Computed values

Formula; Space group; Method; Calculated band gap [eV]
Mg3Hg4Se2Te5; R3m; DFT-HSE06; 0.54